Computed values

- reaction Ru(Me-amd)2(CO)2* → Ru(Me-amd)(CO)2* + Me-amd* on Ru(0001) precovered with 5.0 H per nm², 1.59 nm² cell, Me-amd: N,N'-dimethylacetamidinate: harmonic transition-state theory on rev-vdW-DF2 (remark: this method missed its lab check on clean surfaces' barriers; the search may have missed a lower arrangement of the layer; may be too fast, as any rise to the separated fragments isn't counted) log10(k_f/s⁻¹) at 200 °C 9.7, log10(k_f/s⁻¹) at 300 °C 10.4, log10(k_f/s⁻¹) at 400 °C 10.9
- amorphous ternary oxide containing gallium and zinc in a mole ratio of 1 to 1, O atom (bonded to 2 Ga and 2 Zn; 2.64 Å from the defect) at an O vacancy holding one H (charge -1; as H on metal; the missing O was bonded to 2 Ga and 1 Zn; nearest metals Ga at 1.8 Å, Ga at 1.8 Å, Zn at 2.4 Å, Zn at 3.0 Å and Zn at 3.3 Å): r²SCAN (remark: not checked against measurements; a learned potential made the glass; metals trap two of the electrons; without the cell's charged background, about 0.2 eV higher per unit of positive charge; with the core hole its sign may differ) ΔE_B(O 1s, initial state) with respect to the pristine-film O average -0.34 eV, initial-state O 1s core-level shift (CLS) from the same atom's binding energy in the pristine structure -0.14 eV
- elementary step SiCl4* → SiCl3* + Cl* on the Cl-precovered (9.0 per nm²) Si-terminated CoSi2(111) surface, 1.12 nm² cell: r2SCAN+rVV10//rev-vdW-DF2 (remark: the same calculation in rev-vdW-DF2 missed its lab check on clean surfaces' barriers; the surface itself rearranges; the barrier may be too high, as the path starts above the reactants' lowest state; the saddle has no imaginary mode on a rigid slab; the layer rearranges into a higher form than its reference, and a lower one may exist; may include a further rebuilding of the surface; the saddle is mainly another motion than the bond's breaking) E_a from the adsorbed reactant 4.04 eV
- β-gallium(III) oxide, zinc atom occupying a gallium lattice site paired with an aluminum atom occupying a gallium lattice site (Zn_Ga–Al_Ga), charge +1, spin 1, on the Ga site with 4 O at a mean 1.84 Å and the Ga site with 6 O at a mean 2.00 Å, about C1 symmetry, nucleus: O with 3 Ga at 1.86 to 2.01 Å, 2.41 Å from the atom with the most spin: DD-PBE0 on HSE06 geometries ¹⁷O isotropic hyperfine coupling constant -23.8 MHz, uniaxial hyperfine constant b of the oxygen-17 nucleus (A∥ = a + 2b) -17.6 MHz, quadrupolar coupling constant χ of oxygen-17 1.79 MHz, site spin magnetisation (Voronoi-cell integration) 0.204 electrons
- pristine β-Si3N4(10-10), C atom (bonded to 2 C and N) of intact adsorbed aniline, coverage 0.76 per nm²: r2SCAN on r2SCAN+rVV10 geometries (remark: at best metastable, as a reacted form is lower; a bond of the surface opens) Q_Bader of C (ground state) 0.11 e
- van der Waals heterostructure of monolayer ZrS2 on polar monolayer Al2Se3 (α-In2Se3 structure), 1×1 on 1×1 cells, the polar layer strained to fit, the polar layer's dipole towards ZrS2, which lies on its fourfold side: rev-vdW-DF2 with spin-orbit coupling (remark: not checked against measurements; rough, as the gap is nearly or fully closed) VBM at Γ relative to the vacuum level above -5.405 eV, VBM weight on layer 1 from the bottom 100 %, VBM weight on layer 2 from the bottom 0.00 %, M-point conduction-band minimum (CBM) measured from the upper-surface vacuum level -5.524 eV, CBM weight on layer 1 from the bottom 1 %, CBM weight on layer 2 from the bottom 99 %
- formation of Hacac* and Rh(acac)* from Rh(acac)2* and H* on Rh(100), Hacac: acetylacetone (enol), acac: acetylacetonate: harmonic transition-state theory on r2SCAN+rVV10//rev-vdW-DF2 (remark: the same calculation in rev-vdW-DF2 missed its lab check on barriers; the saddle is only one stage's, and another may be higher; DFT didn't follow the whole path) log10 of the forward reaction rate per site in s⁻¹ at unit coverages and 200 °C 0.2, log10 of the forward reaction rate per site in s⁻¹ at unit coverages and 300 °C 2.5, log10 of the forward reaction rate per site in s⁻¹ at unit coverages and 400 °C 4.2, lg(k_rev/s⁻¹) at 300 °C, site-normalised, unit coverages 2.8
- H-passivated Si(111) (one H per top-layer Si), recoil ejection of H from the surface, kick 50° from the outward normal at a random open azimuth to the H atom, which has 1 H-Si bond to the surface and is outermost, 1.15 nm² cell at 0 K: RPBE on r2SCAN geometries (remark: the same calculation in r2SCAN missed its lab check on differences between elements' cohesive energies) ΔE for removal of neutral H to infinity (all atoms frozen) 3.36 eV
- the reaction Ti(N(CH3)2)3(Cp)* → Ti(N(CH3)2)3* + (Cp)* on Si-terminated C54-TiSi2(111) precovered with 17.6 Ti per nm², 1.82 nm² cell: harmonic transition-state theory on rev-vdW-DF2 (remark: this method missed its lab check on clean surfaces' barriers; the program warned about an electronic state; an adsorbed state may be short-lived; may be too fast, as any rise to the separated fragments isn't counted) log10(k_f/s⁻¹) at 200 °C 12.2, log10(k_f/s⁻¹) at 300 °C 12.3, log10(k_f/s⁻¹) at 400 °C 12.4
- TS2 for Si–N bond cleavage in Si(NHSiH3)2(NH2)–NHSiH3 (silicon nitride cluster model) by HF2⁻ in water, 3 further explicit waters, etchant at 1 mol/L, associative path; at this point: 2 H transfers: ωB97M-V/SMD//B3LYP-D4 Si-N Wiberg bond order (bond to the leaving group) 0.79, IAO partial charge of the leaving nitrogen atom -1.17 e
- antiparallel bilayer of GaSe-type AlSe on PtSe2 midway between AbC AccA and AbC BaaB stacking, sites lettered from the bottom, anions in capitals, strained to a common lattice: HSE06-D3(BJ) on r2SCAN+rVV10 geometries (remark: not checked against measurements; sensitive to the layer spacing, which this method didn't relax) energy relative to AbC AccA stacking 27.60 meV per unit cell
- diffusion of the interstitial O in bulk tetragonal WSi2: r²SCAN (remark: this method missed its lab check) energy barrier for migration 0.95 eV
- the reaction N(CH3)2* → CH3NCH2* + H* on Si-terminated NbSi2(10-12) precovered with 13.7 Si per nm², 1.53 nm² cell: harmonic transition-state theory on optB88-vdW//rev-vdW-DF2 (remark: the same calculation in rev-vdW-DF2 missed its lab check on clean surfaces' barriers; the surface itself rearranges; the layer rearranges into a lower form than its reference; the layer has a lower arrangement that the search missed) lg(k_rev/s⁻¹) at 300 °C, site-normalised, unit coverages 3.6
- bare monoclinic HfO2(001), ordered monolayer of the sulfonic acid C10H5F17O3S (R-SO3H → RSO3* + H*, R = 1H,1H,2H,2H-perfluorodecyl, H* on a surface anion), 2.53 molecules per nm², 2 per cell: rev-vdW-DF2 (remark: this kind of calculation missed its lab check; such tilts were far too large; includes a rearrangement of the surface) mean θ_tilt (tail axis to surface normal) 51 degrees
- α-aluminum oxide, carbon atom occupying an oxygen lattice site paired with a carbon atom occupying an oxygen lattice site (C_O–C_O), charge -1, spin 1/2, about C1 symmetry, nucleus: Al with 3 O at 1.79 to 1.84 Å and 2 C at 1.93 to 1.95 Å, 1.95 Å from the atom with the most spin: DD-PBE0 on HSE06 geometries (remark: the isotropic part lacks core polarization) isotropic component of the aluminum-27 hyperfine interaction -1.69 MHz, axial part b of the aluminum-27 hyperfine interaction (A∥ = A_iso + 2b) 15.7 MHz
- reaction ScCp2Cl* → Sc(cyclo[CCHCHCHCH])CpCl* + H* on Al/Sc-terminated Al3Sc(111) precovered with 3.4 CH3CH(CH2)CH3 per nm², 2.03 nm² cell: RPBE//rev-vdW-DF2 (remark: it binds differently on the clean surface) transition-state energy relative to that on the clean surface, both referenced to the gas phase 2.97 eV